Calculated properties

Formula & Symmetry & Case & Theory & Remark & Result \\
\hline
4H-silicon carbide & P6$_3$mc & Y substituting for Si (YSi), at the 2a Wyckoff position with 4 C nearest neighbours, average distance 1.88 Å & r²SCAN & - & nearest-neighbor Y-C distance (charge state +1) 2.22 Å; Δr(Y) from the lattice site, q = +1 0.21 Å; nearest-neighbor Y-C distance (charge state 0) 2.21 Å; Δr(Y) from the lattice site, q = 0 0.20 Å; nearest-neighbor Y-C distance (charge state -1) 2.21 Å; Δr(Y) from the lattice site, q = -1 0.07 Å \\
dissociative attachment process e + MoOS$_2$ → S + MoOS⁻ in the gas phase & - & - & ωB97M-V//ωB97X-D3(BJ) & not checked against measurements; unsure, as CCSD(T) disagrees & thermochemical onset at 0 K 1.55 eV \\